Relaxed structures from a DFT study of these cases:
- C on O's site with added F near the interface of amorphous SiO2 on amorphous InGaZnO4
- C on O's site near the interface of amorphous SiO2 on amorphous InGaZnO4

They can include metastable forms and reference structures, such as a clean host or a free molecule. Learned potentials proposed many of the starting structures, and made any amorphous part.

A periodic cell (CGa20In20O149Si35Zn20, charge +3, net moment 1 μB), relaxed in r2SCAN:
245
Lattice="11 0 0 0 11 0 0 0 26.3236" pbc="T T T"
O 6.974 4.459 0.145
Si 9.425 10.091 0.083
O 6.729 1.843 0.339
O 7.763 10.042 0.272
O 4.723 10.217 0.346
Zn 0.599 5.659 0.399
Zn 8.761 2.108 0.531
O 1.696 7.362 0.541
O 9.964 0.561 0.554
O 2.05 2.335 0.625
O 4.649 3.718 0.579
O 1.978 10.263 0.706
Ga 6.303 0.134 0.756
O 9.678 5.875 0.881
In 5.504 5.767 1.053
O 10.187 9.037 1.062
O 6.807 7.433 1.184
In 0.886 0.813 1.541
In 8.904 7.506 1.726
Zn 2.927 3.672 1.839
Ga 1.073 8.654 1.857
O 9.128 3.141 2.096
O 1.144 4.66 2.052
O 4.171 5.486 2.612
O 6.332 10.899 2.587
Zn 4.693 9.479 2.663
Ga 10.745 3.627 2.802
O 2.766 8.586 2.803
Zn 7.701 3.927 2.941
O 10.998 7.474 3.015
O 6.051 2.944 3.101
O 0.742 10.256 3.087
O 0.483 1.986 3.208
Zn 8.092 10.537 3.283
O 3.753 0.02 3.401
O 8.33 8.655 3.37
O 3.435 3.003 3.659
O 6.849 5.468 3.726
Zn 0.872 5.876 3.727
Zn 3.598 7.047 3.658
Ga 5 4.306 3.793
In 5.244 1.278 3.962
Zn 6.863 7.495 4.15
Ga 2.352 10.053 4.066
O 5.119 8.222 4.173
O 10.432 4.626 4.318
In 10.732 0.575 4.631
In 9.924 8.121 4.734
O 2.371 6.217 4.922
Ga 2.668 2.256 5.171
O 1.816 0.609 5.336
O 6.242 10.581 5.388
O 7.066 3.283 5.638
O 4.765 4.731 5.567
O 8.218 7.214 5.589
O 2.641 9.041 5.63
O 10.511 9.817 5.739
In 7.687 5.269 5.819
O 4.408 1.865 5.913
C 7.294 10.841 6.044
Zn 10.816 3.858 6.061
O 0.076 6.992 6.115
Zn 4.806 8.874 6.076
O 10.228 1.971 6.154
O 1.869 3.583 6.27
Ga 3.094 5.042 6.305
Ga 1.825 7.537 6.402
In 8.17 1.78 6.451
Ga 5.484 3.434 6.808
O 7.819 10.041 6.882
O 5.968 7.659 7.123
O 9.356 4.839 7.151
In 2.032 10.481 7.229
O 2.949 6.465 7.441
Ga 10.111 6.487 7.622
O 4.236 10.074 7.582
Ga 4.521 0.884 7.718
O 6.582 4.877 7.711
Zn 10.377 9.426 7.658
O 6.137 1.776 7.766
Ga 7.41 8.458 7.864
O 3.983 3.943 7.963
O 1.366 8.596 8.05
O 2.752 1.29 8.084
O 9.176 7.995 8.192
Zn 10.481 1.666 8.345
O 8.619 2.298 8.445
O 0.289 10.959 8.381
Ga 2.392 3.035 8.485
Zn 5.415 6.454 8.52
Ga 7.906 4.01 8.74
O 0.572 3.207 8.842
O 0.388 6.008 8.843
In 2.198 6.983 9.419
O 6.902 9.213 9.492
Ga 6.622 1.46 9.589
O 4.217 7.641 9.594
O 4.912 0.662 9.771
Ga 10.747 4.56 9.805
O 8.922 4.989 9.919
In 4.769 9.566 9.855
O 6.601 3.305 9.986
Zn 4.791 4.076 10.006
Zn 0.905 9.752 10.125
O 3.108 2.997 10.28
O 6.197 6.112 10.464
O 3.43 5.533 10.604
O 2.783 10.125 10.781
O 10.257 10.462 10.815
O 7.651 0.729 10.875
In 8.336 9.656 10.971
In 3.092 1.121 11.096
O 1.3 8.024 11.067
Ga 7.868 5.887 11.255
O 9.732 2.622 11.432
O 0.507 4.987 11.412
Ga 4.691 6.726 11.404
Zn 2.322 4.242 11.575
O 8.89 7.363 11.652
Ga 10.524 0.987 11.869
In 7.714 2.648 11.944
O 1.23 1.673 12.012
O 4.755 8.547 12.05
O 5.648 2.476 12.316
In 0.109 6.941 12.39
O 7.545 4.669 12.599
Zn 10.521 3.898 12.719
In 2.681 8.959 12.804
O 7.555 9.525 12.884
O 3.559 1.115 13.142
O 4.53 5.748 13.105
O 9.87 0.1 13.407
O 2.163 6.897 13.393
O 2.415 4.199 13.5
Si 5.079 1.559 13.563
Zn 8.479 7.919 13.59
Ga 5.737 9.225 13.58
O 5.902 0.16 13.71
O 10.14 5.575 13.669
O 10.367 8.445 13.679
O 1.325 10.218 13.73
Zn 7.873 0.204 13.926
Si 3.077 5.649 13.938
In 5.937 4.283 13.971
In 1.857 2.074 14.058
O 8.177 2.134 14.071
Si 10.796 9.94 14.141
O 10.807 2.711 14.191
O 6.615 7.752 14.395
O 4.054 9.211 14.541
O 5.101 2.586 14.782
Si 9.423 2.598 15.046
Si 9.723 5.518 15.241
O 3.42 5.675 15.509
O 8.633 6.721 15.477
O 9.052 4.087 15.572
O 6.353 5.343 15.604
Si 6.976 6.787 15.672
O 10.348 10.079 15.701
O 2.115 2.104 16.014
O 0.049 5.725 16.119
Si 4.019 9.704 16.117
O 9.681 1.586 16.268
O 5.375 10.561 16.309
O 7.878 10.78 16.447
O 2.722 10.579 16.472
Si 9.485 0.032 16.681
Si 3.595 5.127 17.04
O 4.406 3.753 17.071
O 6.595 7.507 17.055
O 4.136 8.479 17.15
Si 2.461 1.048 17.155
Si 6.498 0.178 17.272
O 6.301 1.778 17.393
O 2.093 4.953 17.634
Si 0.584 5.525 17.625
Si 4.964 2.537 17.95
Si 5.212 7.537 17.911
O 3.782 1.432 18.029
O 4.455 6.122 17.992
O 1.237 0.96 18.198
O 9.903 10.764 18.203
O 0.567 6.998 18.297
O 10.585 4.541 18.439
O 6.476 10.541 18.765
Si 10.909 0.728 19.052
O 10.049 2.077 19.293
O 5.371 3.1 19.421
O 5.707 8.094 19.36
O 2.608 8.067 19.639
Si 10.355 3.591 19.723
Si 1.14 7.384 19.742
Si 5.84 9.621 19.931
O 4.307 9.979 20.333
O 3.157 4.117 20.413
O 0.316 0.069 20.458
O 0.157 8.435 20.479
O 0.686 3.518 20.63
O 1.282 6.051 20.639
Si 4.728 3.883 20.657
O 9.135 4.166 20.656
O 5.356 5.369 20.883
Si 3.335 8.813 20.885
Si 1.779 4.59 21.08
Si 0.629 9.749 21.309
O 6.645 9.762 21.327
O 2.182 9.561 21.738
O 4.087 7.665 21.779
O 4.935 3.021 22.02
Si 5.049 6.403 22.084
Si 8.833 3.943 22.218
O 7.527 3.043 22.469
O 6.495 6.968 22.524
O 1.937 4.645 22.692
O 10.829 9.863 22.69
Si 6.725 10.392 22.83
O 6.05 0.859 22.942
O 10.153 3.319 22.917
O 8.923 8.045 22.88
Si 6.102 2.463 22.974
O 8.592 5.371 23.048
O 8.318 10.63 23.072
Si 7.91 6.856 23.239
O 4.399 5.52 23.317
Si 9.438 9.518 23.357
Si 2.977 4.947 23.869
O 6.115 9.454 23.997
O 5.838 2.993 24.502
Si 10.613 3.281 24.463
O 0.778 2.169 24.683
O 3.026 3.546 24.732
O 2.443 6.178 24.81
O 7.681 6.865 24.868
O 9.739 9.547 24.946
O 3.07 0.779 25.136
O 10.964 4.757 25.076
O 3.004 8.953 25.1
O 9.181 3.011 25.246
Si 2.28 2.227 25.323
In 8.765 5.125 25.531
Si 2.894 7.439 25.726
In 6.287 8.339 25.654
Si 3.19 10.349 25.933
Si 5.953 3.203 26.09
O 4.458 7.171 26.188

A periodic cell (CGa20In20O149Si35Zn20, charge +2), relaxed in r2SCAN:
245
Lattice="11 0 0 0 11 0 0 0 26.3236" pbc="T T T"
Si 9.298 10.096 0.117
O 7.602 9.952 0.23
O 4.647 10.227 0.216
O 6.677 1.869 0.356
O 4.626 3.745 0.545
Zn 0.486 5.709 0.486
O 1.546 7.425 0.528
O 9.711 0.538 0.604
Zn 8.796 2.156 0.578
Ga 6.219 0.146 0.665
O 2.117 2.486 0.694
O 1.975 10.384 0.799
In 5.417 5.763 0.908
O 9.587 5.952 0.906
O 10.02 9.008 1.118
O 6.649 7.438 1.16
In 8.698 7.494 1.796
Zn 2.955 3.867 1.922
Ga 0.87 8.716 1.852
In 1.782 1.002 2.144
O 9.027 3.273 2.121
O 1.044 4.723 2.175
Zn 4.544 9.388 2.546
O 6.037 10.844 2.48
O 4.231 5.4 2.634
Ga 10.65 3.623 2.838
O 2.654 8.468 2.793
O 5.985 2.885 3.092
O 10.877 7.506 3.106
O 0.669 10.248 3.151
Zn 7.729 10.447 3.312
O 3.483 10.917 3.264
O 0.439 2.047 3.362
O 3.108 2.525 3.418
Zn 7.851 2.618 3.456
O 8.152 8.624 3.465
Zn 3.526 6.948 3.642
Ga 5.485 4.524 3.74
O 6.991 5.575 3.746
In 4.946 1.292 3.824
Zn 0.721 5.912 3.836
O 8.59 0.913 4.101
Ga 2.212 9.854 4.107
O 5.031 8.174 4.21
Zn 6.79 7.442 4.401
O 10.27 4.562 4.464
In 10.64 0.58 4.644
In 9.799 8.173 4.808
O 2.33 6.124 4.926
Ga 2.545 2.177 5.167
O 6.045 10.777 5.188
O 1.748 0.5 5.386
O 4.751 4.559 5.426
In 8.281 5.031 5.41
O 7.308 3.151 5.503
O 8.242 7.069 5.712
O 2.594 8.962 5.651
O 4.297 1.82 5.837
O 10.233 9.884 5.825
Zn 4.706 9.115 5.875
O 0.047 6.993 6.108
C 6.979 10.571 6.06
O 1.859 3.544 6.241
Zn 10.873 3.708 6.211
O 10.216 1.873 6.311
Ga 3.156 4.965 6.297
In 8.141 1.424 6.402
Ga 1.815 7.441 6.417
O 7 9.398 6.528
Ga 5.606 3.447 6.709
O 9.447 4.766 7.233
In 2.05 10.455 7.266
O 2.995 6.418 7.4
O 4.261 10.072 7.497
O 6.132 1.801 7.63
O 6.634 4.773 7.609
Ga 4.526 0.91 7.652
Ga 10.133 6.477 7.658
Zn 10.431 9.41 7.709
O 3.986 3.899 7.873
O 1.414 8.555 8.04
O 2.77 1.254 8.124
Ga 7.416 8.159 8.062
O 9.277 8.01 8.271
Zn 10.46 1.608 8.369
O 8.541 2.14 8.443
Ga 2.419 3.011 8.477
Zn 5.861 6.506 8.55
O 0.345 10.919 8.461
Ga 7.979 3.968 8.62
O 0.59 3.167 8.821
O 0.47 5.991 8.829
In 2.317 6.981 9.384
O 7.019 9.428 9.439
Ga 6.753 1.461 9.473
O 4.364 7.635 9.524
O 5.002 0.672 9.677
Ga 10.805 4.548 9.783
In 4.875 9.575 9.836
O 6.649 3.292 9.932
Zn 4.854 4.095 9.885
O 8.966 4.92 9.887
Zn 0.967 9.756 10.146
O 3.171 3.013 10.251
O 6.264 6.041 10.524
O 3.49 5.545 10.578
O 2.874 10.131 10.764
O 7.663 0.764 10.898
O 10.33 10.472 10.862
O 1.387 8.024 11.049
In 8.395 9.738 10.963
In 3.182 1.132 11.056
Ga 7.958 5.826 11.25
O 9.792 2.615 11.421
O 0.563 4.978 11.394
Ga 4.754 6.713 11.386
Zn 2.389 4.253 11.553
O 8.971 7.305 11.647
Ga 10.599 1.004 11.894
In 7.75 2.656 11.889
O 1.311 1.672 11.996
O 4.814 8.534 12.027
O 5.689 2.515 12.345
In 0.16 6.939 12.354
O 7.64 4.641 12.62
Zn 10.561 3.901 12.7
In 2.73 8.956 12.773
O 7.613 9.507 12.864
O 3.615 1.103 13.118
O 4.576 5.743 13.102
O 9.926 0.102 13.421
O 2.209 6.894 13.373
O 2.469 4.193 13.483
Si 5.127 1.551 13.563
Zn 8.526 7.892 13.553
Ga 5.786 9.218 13.554
O 5.956 0.152 13.676
O 10.22 5.569 13.667
O 10.413 8.436 13.662
O 1.371 10.2 13.73
Zn 7.925 0.206 13.878
In 5.977 4.246 13.94
Si 3.121 5.649 13.923
In 1.922 2.077 14.04
O 8.221 2.127 14.046
Si 10.84 9.924 14.139
O 10.856 2.696 14.162
O 6.651 7.748 14.376
O 4.096 9.22 14.513
O 5.132 2.554 14.8
Si 9.47 2.582 15.016
Si 9.763 5.506 15.222
O 8.659 6.699 15.442
O 3.424 5.681 15.503
O 9.102 4.069 15.551
O 6.374 5.326 15.569
Si 7.003 6.767 15.641
O 10.372 10.053 15.7
O 2.104 2.079 16.01
O 0.062 5.732 16.131
Si 4.051 9.708 16.089
O 9.727 1.571 16.242
O 5.396 10.582 16.282
O 7.901 10.789 16.444
O 2.747 10.566 16.463
Si 9.511 0.024 16.666
Si 3.594 5.133 17.031
O 6.624 7.476 17.034
O 4.393 3.751 17.054
O 4.176 8.475 17.111
Si 2.473 1.031 17.152
Si 6.516 0.191 17.254
O 6.316 1.791 17.393
O 2.095 4.974 17.642
Si 0.584 5.544 17.64
Si 4.969 2.544 17.935
Si 5.238 7.528 17.882
O 3.798 1.428 18.015
O 4.466 6.122 17.976
O 1.267 0.931 18.219
O 9.922 10.766 18.193
O 0.559 7.027 18.294
O 10.582 4.57 18.465
O 6.477 10.54 18.738
Si 10.917 0.729 19.053
O 10.065 2.089 19.264
O 5.717 8.09 19.331
O 5.364 3.129 19.401
O 2.595 8.106 19.63
Si 10.338 3.599 19.734
Si 1.134 7.41 19.74
Si 5.852 9.614 19.906
O 4.326 9.983 20.327
O 3.123 4.092 20.384
O 0.275 0.078 20.477
O 0.151 8.444 20.5
Si 4.697 3.893 20.64
O 1.289 6.059 20.606
O 0.659 3.529 20.653
O 9.109 4.144 20.67
O 5.29 5.388 20.88
Si 3.325 8.843 20.881
Si 1.766 4.599 21.07
O 6.688 9.742 21.279
Si 0.606 9.763 21.336
O 2.174 9.603 21.728
O 4.055 7.685 21.776
O 4.912 3.029 21.993
Si 5.014 6.422 22.089
Si 8.808 3.961 22.243
O 7.498 3.063 22.496
O 6.472 6.979 22.485
O 1.928 4.685 22.673
O 10.817 9.859 22.725
O 6.037 0.845 22.825
Si 6.718 10.38 22.782
Si 6.068 2.443 22.944
O 8.902 8.059 22.87
O 10.132 3.366 22.957
O 8.556 5.402 23.038
O 8.3 10.629 23.081
Si 7.873 6.884 23.232
O 4.369 5.56 23.341
Si 9.418 9.518 23.396
Si 2.926 5.01 23.878
O 6.056 9.446 23.917
O 5.736 2.883 24.476
Si 10.562 3.344 24.518
O 0.729 2.252 24.77
O 2.963 3.629 24.756
O 2.356 6.262 24.764
O 7.616 6.914 24.852
O 9.672 9.519 24.988
O 10.915 4.827 25.123
O 2.806 9.028 25.091
O 2.986 0.859 25.156
O 9.124 3.08 25.273
Si 2.23 2.315 25.393
In 8.714 5.185 25.553
In 6.204 8.389 25.624
Si 2.748 7.512 25.715
Si 3.08 10.412 25.921
Si 5.917 3.199 26.041
O 4.31 7.253 26.196
O 6.877 4.514 26.278

A periodic cell (CGa20In20O149Si35Zn20, charge +2), relaxed in r2SCAN:
245
Lattice="11 0 0 0 11 0 0 0 26.3236" pbc="T T T"
Si 9.349 10.095 0.145
O 7.679 9.974 0.341
O 6.724 1.797 0.361
Zn 0.563 5.646 0.427
O 4.652 10.2 0.363
O 1.642 7.356 0.49
O 4.625 3.616 0.555
O 9.884 0.541 0.661
Zn 8.755 2.155 0.68
O 1.996 2.394 0.652
O 1.863 10.278 0.651
Ga 6.28 0.111 0.858
In 5.44 5.651 0.882
O 9.655 5.856 0.855
O 10.114 8.959 1.025
O 6.762 7.315 1.278
In 0.881 0.849 1.623
In 8.908 7.423 1.827
Ga 0.919 8.655 1.799
Zn 2.805 3.733 1.94
O 8.945 3.249 2.217
O 1.034 4.736 2.16
Zn 4.356 9.544 2.42
O 4.297 5.464 2.607
O 6.061 10.921 2.658
O 2.521 8.552 2.778
Ga 10.575 3.733 2.862
O 10.886 7.436 3.018
O 3.341 0.088 3.057
O 6.044 2.969 3.079
O 0.515 10.261 3.081
O 0.351 2.086 3.197
Zn 3.486 7.028 3.528
Zn 6.564 7.459 3.525
O 8.247 8.527 3.484
In 4.786 1.443 3.591
O 3.227 2.922 3.613
Zn 7.836 2.582 3.651
Ga 5.443 4.547 3.773
O 4.938 8.319 3.837
O 6.987 5.628 3.909
Zn 0.796 5.919 3.901
Ga 2.149 10.067 4.026
Zn 7.411 10.281 3.969
O 8.489 0.856 4.298
O 10.271 4.684 4.47
In 10.596 0.739 4.646
In 9.992 8.294 4.726
O 2.431 6.193 4.908
Ga 2.599 2.242 5.196
O 1.714 0.615 5.278
O 4.808 4.545 5.481
O 7.359 3.167 5.613
In 8.172 5.156 5.595
O 2.609 9.082 5.562
O 4.357 1.662 5.698
O 6.613 9.805 5.657
Zn 4.713 8.979 5.835
O 10.564 9.932 5.779
O 0.2 7.131 6.07
O 8.611 7.235 6.053
Zn 10.892 3.848 6.234
O 10.274 2.033 6.296
O 1.93 3.607 6.301
Ga 3.208 5.035 6.252
In 8.123 1.302 6.547
Ga 1.929 7.591 6.483
O 5.647 7.46 6.742
Ga 7.216 8.387 6.654
Ga 5.72 3.509 6.756
In 1.849 10.532 7.156
O 9.514 4.928 7.251
Zn 9.635 10.385 7.442
Ga 4.513 0.901 7.469
O 2.913 6.367 7.46
Ga 10.087 6.728 7.505
O 4.2 10.099 7.472
O 6.142 1.785 7.598
O 6.738 4.918 7.601
O 4.107 3.908 7.89
O 2.755 1.311 7.962
O 1.665 8.67 8.153
O 0.214 0.014 8.405
Zn 10.465 1.81 8.382
Ga 2.444 3.062 8.388
Zn 5.591 6.533 8.409
O 8.56 2.319 8.518
C 8.034 8.597 8.464
O 9.255 8.188 8.648
Ga 7.961 4.053 8.711
O 0.625 3.354 8.784
O 0.321 6.285 8.836
Ga 6.722 1.475 9.449
In 2.276 6.987 9.424
O 7.38 9.09 9.438
O 4.363 7.666 9.54
In 4.489 9.655 9.58
O 4.987 0.66 9.659
Ga 10.786 4.753 9.676
O 6.589 3.307 9.933
Zn 4.811 4.1 9.87
Zn 0.895 9.68 9.923
O 8.953 4.982 9.951
O 3.133 3.022 10.203
O 6.289 6.167 10.421
O 3.494 5.566 10.571
O 2.755 10.194 10.716
O 7.645 0.665 10.808
O 10.425 10.441 10.918
In 3.163 1.167 11.058
O 1.382 8.038 11.086
In 8.531 9.715 11.148
O 0.538 5.014 11.341
Ga 7.917 5.871 11.269
Ga 4.775 6.754 11.361
O 9.755 2.541 11.456
Zn 2.344 4.252 11.508
O 8.945 7.333 11.722
Ga 10.642 0.98 11.93
In 7.733 2.586 11.879
O 1.311 1.749 12.014
O 4.74 8.53 12.062
O 5.686 2.425 12.322
In 0.153 6.935 12.378
Zn 10.559 3.875 12.635
O 7.571 4.613 12.569
In 2.684 8.962 12.753
O 7.594 9.499 12.958
O 3.59 1.065 13.116
O 4.573 5.732 13.074
O 9.89 0.072 13.434
O 2.46 4.189 13.445
O 2.191 6.884 13.393
Si 5.101 1.509 13.561
Zn 8.513 7.874 13.633
Ga 5.73 9.187 13.568
O 5.92 0.117 13.746
O 10.207 5.529 13.654
O 10.412 8.421 13.706
O 1.354 10.217 13.738
In 5.949 4.226 13.909
Si 3.119 5.64 13.899
Zn 7.879 0.183 14.011
In 1.926 2.106 14.05
O 8.194 2.106 14.057
O 10.84 2.696 14.155
Si 10.832 9.919 14.159
O 6.59 7.699 14.379
O 4.05 9.2 14.54
O 5.081 2.552 14.768
Si 9.456 2.57 15.006
Si 9.743 5.476 15.207
O 8.628 6.669 15.42
O 3.429 5.631 15.483
O 9.078 4.05 15.554
O 6.362 5.267 15.566
Si 6.964 6.718 15.632
O 10.38 10.051 15.726
O 2.1 2.052 16.02
O 0.029 5.713 16.134
Si 4.019 9.666 16.114
O 9.712 1.565 16.244
O 5.378 10.516 16.333
O 7.893 10.77 16.434
O 2.725 10.533 16.508
Si 9.507 0.02 16.677
Si 3.582 5.085 17.012
O 6.598 7.425 17.03
O 4.382 3.705 17.053
O 4.139 8.422 17.126
Si 2.455 1.008 17.168
Si 6.508 0.142 17.275
O 6.298 1.74 17.401
O 2.078 4.927 17.615
Si 0.572 5.507 17.632
Si 4.957 2.504 17.94
Si 5.213 7.476 17.879
O 3.777 1.399 18.04
O 4.447 6.068 17.975
O 1.238 0.931 18.228
O 9.893 10.763 18.211
O 0.568 6.985 18.298
O 10.577 4.539 18.478
O 6.51 10.491 18.764
Si 10.899 0.713 19.072
O 10.042 2.067 19.309
O 5.708 8.035 19.326
O 5.37 3.094 19.4
O 2.612 8.04 19.643
Si 1.14 7.368 19.743
Si 10.336 3.58 19.755
Si 5.857 9.552 19.909
O 4.33 9.936 20.316
O 3.14 4.097 20.373
O 0.281 0.048 20.486
O 0.163 8.418 20.489
Si 4.71 3.865 20.635
O 1.27 6.028 20.631
O 0.668 3.498 20.662
O 9.116 4.141 20.703
O 5.338 5.347 20.883
Si 3.344 8.79 20.882
Si 1.776 4.57 21.069
O 6.66 9.63 21.307
Si 0.628 9.728 21.33
O 2.194 9.557 21.724
O 4.087 7.64 21.787
O 4.898 2.985 21.987
Si 5.052 6.377 22.093
Si 8.798 3.924 22.267
O 7.475 3.046 22.514
O 6.502 6.937 22.523
O 1.956 4.631 22.672
O 10.856 9.809 22.732
O 6.037 0.784 22.771
Si 6.742 10.33 22.78
Si 6.052 2.38 22.931
O 8.927 8.032 22.94
O 10.102 3.283 22.973
O 8.335 10.62 22.968
O 8.573 5.359 23.105
O 4.416 5.487 23.328
Si 7.893 6.856 23.287
Si 9.434 9.525 23.375
Si 2.969 4.951 23.862
O 6.179 9.436 24.006
O 5.715 2.754 24.479
Si 10.598 3.249 24.513
O 0.777 2.148 24.687
O 2.434 6.218 24.741
O 2.99 3.579 24.756
O 7.644 6.877 24.91
O 9.651 9.653 24.968
O 10.972 4.733 25.088
O 2.96 8.977 25.078
O 3.062 0.816 25.172
O 9.2 2.971 25.34
Si 2.259 2.257 25.364
In 8.741 5.091 25.536
Si 2.85 7.459 25.693
In 6.292 8.354 25.717
Si 3.116 10.367 25.931
Si 5.911 3.096 26.035
O 6.873 4.427 26.21
O 4.42 7.194 26.175

A periodic cell (CGa20In20O149Si35Zn20, charge +2), relaxed in r2SCAN:
245
Lattice="11 0 0 0 11 0 0 0 26.3236" pbc="T T T"
Si 9.311 10.043 0.134
O 7.644 9.953 0.281
O 6.672 1.754 0.365
O 4.609 10.15 0.38
Zn 0.464 5.605 0.472
O 1.553 7.3 0.504
O 4.592 3.571 0.577
O 9.831 0.498 0.662
Zn 8.683 2.119 0.675
O 1.935 2.359 0.691
O 1.832 10.249 0.715
Ga 6.232 0.051 0.827
In 5.41 5.647 0.917
O 9.557 5.814 0.904
O 10.041 8.908 1.046
O 6.679 7.325 1.114
In 0.783 0.796 1.617
In 8.715 7.403 1.782
Ga 0.837 8.565 1.842
Zn 2.803 3.694 1.953
O 0.967 4.652 2.181
O 8.925 3.104 2.284
Zn 4.437 9.37 2.503
O 4.184 5.33 2.585
O 6.052 10.853 2.644
O 2.489 8.453 2.79
Ga 10.564 3.604 2.891
O 10.797 7.379 3.044
O 6.02 2.861 3.135
O 0.472 10.198 3.105
O 3.432 10.893 3.18
O 0.317 1.963 3.265
O 8.158 8.602 3.381
Zn 3.433 6.902 3.497
In 4.753 1.363 3.625
O 3.169 2.807 3.622
Zn 7.804 2.526 3.743
Ga 5.424 4.485 3.727
O 6.974 5.503 3.689
Zn 7.487 10.31 3.827
Zn 0.706 5.856 3.867
O 4.953 8.088 3.942
Ga 2.094 9.986 4.009
Zn 6.736 7.378 4.199
O 8.42 0.813 4.507
O 10.294 4.519 4.528
In 10.591 0.641 4.746
In 9.809 8.198 4.735
O 2.33 6.118 4.903
Ga 2.59 2.175 5.24
O 1.702 0.539 5.354
In 8.323 5.076 5.386
O 4.826 4.593 5.461
O 8.241 7.103 5.582
O 2.51 9.007 5.551
O 6.452 9.618 5.606
O 4.344 1.601 5.728
O 7.407 3.203 5.683
Zn 4.458 8.921 5.744
O 10.354 9.85 5.79
O 0.026 7.021 6.081
O 1.918 3.565 6.33
Ga 3.207 5.005 6.271
O 10.245 1.913 6.413
Zn 10.877 3.748 6.377
Ga 1.787 7.473 6.373
C 6.726 8.87 6.622
In 8.178 1.235 6.705
Ga 5.78 3.627 6.775
O 5.898 7.916 6.873
In 2.123 10.528 7.238
O 9.446 4.906 7.28
O 2.975 6.458 7.365
Ga 4.593 0.949 7.547
O 4.257 10.121 7.463
O 6.186 1.892 7.61
O 6.688 5.04 7.698
Ga 10.074 6.654 7.66
Zn 10.605 9.504 7.696
O 4.084 3.955 7.854
Ga 7.978 9.608 7.946
O 2.843 1.353 8.037
O 1.476 8.621 7.985
O 9.304 8.226 8.29
Ga 2.444 3.089 8.394
O 0.475 0.018 8.521
Zn 10.485 1.669 8.48
Zn 5.904 6.729 8.55
O 8.598 2.333 8.579
Ga 8.034 4.132 8.656
O 0.606 3.302 8.775
O 0.443 6.171 8.829
In 2.35 7.073 9.348
Ga 6.772 1.587 9.5
O 4.409 7.725 9.463
O 6.997 9.329 9.535
O 5.038 0.763 9.64
Zn 4.841 4.177 9.797
Ga 10.845 4.691 9.75
In 4.859 9.676 9.775
O 6.635 3.423 9.93
O 9.015 5.041 9.947
O 3.155 3.098 10.197
Zn 0.995 9.849 10.175
O 3.558 5.636 10.541
O 6.382 6.302 10.476
O 2.911 10.212 10.744
O 7.67 0.814 10.901
O 10.325 10.525 10.862
In 3.204 1.22 11.004
O 1.44 8.101 11.047
In 8.406 9.752 11.024
Ga 8.007 5.951 11.278
O 9.822 2.667 11.445
O 0.611 5.059 11.376
Ga 4.819 6.795 11.366
Zn 2.439 4.344 11.516
O 9.032 7.418 11.691
Ga 10.609 1.048 11.902
In 7.789 2.736 11.884
O 1.327 1.709 11.974
O 4.826 8.594 12.026
O 5.736 2.554 12.342
In 0.201 7.004 12.355
O 7.624 4.729 12.598
Zn 10.647 3.945 12.687
In 2.763 9.017 12.763
O 7.641 9.555 12.929
O 3.644 1.149 13.066
O 4.601 5.791 13.073
O 9.952 0.145 13.433
O 2.493 4.235 13.444
O 2.236 6.943 13.375
Si 5.147 1.59 13.545
Zn 8.578 7.954 13.615
Ga 5.803 9.253 13.566
O 5.962 0.19 13.699
O 10.254 5.608 13.658
O 10.475 8.482 13.694
O 1.409 10.271 13.726
Zn 7.934 0.269 13.889
In 5.979 4.286 13.919
Si 3.146 5.688 13.9
In 1.954 2.098 14.011
O 8.246 2.178 14.036
Si 10.883 9.981 14.149
O 10.891 2.736 14.168
O 6.655 7.762 14.368
O 4.112 9.243 14.518
O 5.123 2.597 14.78
Si 9.498 2.618 15.01
Si 9.785 5.537 15.209
O 8.675 6.731 15.428
O 9.123 4.104 15.544
O 3.454 5.676 15.483
O 6.401 5.335 15.563
Si 7.013 6.782 15.629
O 10.416 10.101 15.709
O 2.143 2.083 15.982
O 0.069 5.753 16.141
Si 4.062 9.708 16.098
O 9.726 1.603 16.241
O 5.417 10.562 16.308
O 2.759 10.568 16.472
O 7.923 10.792 16.465
Si 9.531 0.052 16.67
Si 3.609 5.12 17.011
O 6.627 7.485 17.024
Si 2.488 1.043 17.136
O 4.418 3.746 17.053
O 4.168 8.465 17.11
Si 6.535 0.176 17.278
O 6.331 1.776 17.404
O 2.108 4.952 17.615
Si 0.597 5.523 17.641
Si 4.985 2.536 17.935
Si 5.239 7.517 17.869
O 3.807 1.429 18.014
O 4.473 6.11 17.963
O 1.271 0.968 18.194
O 9.944 10.767 18.192
O 0.581 6.991 18.324
O 10.6 4.542 18.47
O 6.486 10.526 18.767
Si 10.944 0.722 19.049
O 10.066 2.063 19.283
O 5.716 8.063 19.324
O 5.378 3.111 19.406
Si 10.341 3.574 19.739
O 2.616 8.049 19.67
Si 1.147 7.371 19.771
Si 5.855 9.577 19.915
O 3.127 4.088 20.355
O 4.331 9.942 20.351
O 0.341 0.055 20.456
O 0.165 8.421 20.51
Si 4.695 3.866 20.639
O 0.658 3.497 20.664
O 9.106 4.106 20.68
O 1.278 6.03 20.659
O 5.306 5.35 20.903
Si 3.342 8.796 20.915
Si 1.773 4.56 21.073
Si 0.631 9.743 21.333
O 6.68 9.652 21.3
O 4.077 7.642 21.818
O 2.187 9.556 21.758
O 4.872 2.986 21.991
Si 5.031 6.371 22.121
Si 8.785 3.905 22.246
O 7.449 3.047 22.506
O 6.489 6.932 22.526
O 1.958 4.582 22.674
O 10.815 9.863 22.705
O 6.011 0.788 22.765
Si 6.708 10.331 22.785
Si 6.029 2.381 22.932
O 8.92 8.037 22.9
O 10.071 3.255 22.978
O 8.581 5.354 23.046
O 8.29 10.611 23.049
Si 7.905 6.842 23.247
O 4.39 5.485 23.361
Si 9.419 9.52 23.379
Si 2.938 4.933 23.883
O 6.077 9.43 23.971
O 5.692 2.749 24.482
Si 10.547 3.227 24.526
O 0.732 2.136 24.717
O 2.354 6.205 24.72
O 2.943 3.567 24.796
O 7.66 6.858 24.866
O 9.68 9.6 24.969
O 10.902 4.716 25.107
O 2.877 8.951 25.117
O 3.011 0.789 25.217
O 9.146 2.945 25.347
Si 2.213 2.236 25.4
In 8.688 5.078 25.54
In 6.21 8.299 25.631
Si 2.764 7.42 25.707
Si 5.873 3.07 26.047
Si 3.068 10.334 25.976
O 6.835 4.398 26.239
O 4.325 7.137 26.181
